{"compound": "rhombohedral Fe3GaC", "space_group": "R-3m", "method": "r2SCAN", "formation energy [eV per atom]": 0.03}
{"compound": "rhombohedral K4BeAs2", "space_group": "R-3m", "method": "HSE06+D3", "formation energy [eV per atom]": -0.48}
{"compound": "Cu3V2O8", "space_group": "P-1", "method": "r²SCAN+U", "formation energy [eV per atom]": -1.61}
{"compound": "rhombohedral Sc4SnS2", "space_group": "R-3m", "method": "r2SCAN", "formation energy [eV per atom]": -1.36}
{"compound": "rhombohedral LaPt6B2", "space_group": "R-3m", "method": "r2SCAN", "formation energy [eV per atom]": -0.73}
{"compound": "tetragonal AgAlSnS4", "space_group": "I-4", "method": "r²SCAN+rVV10", "formation energy [eV per atom]": -0.70}
{"compound": "As16S17", "space_group": "P1", "method": "r²SCAN+rVV10", "formation energy [eV per atom]": -0.14}
{"compound": "orthorhombic Sm3Mg4Ga4", "space_group": "Immm", "method": "r2SCAN", "formation energy [eV per atom]": -0.52}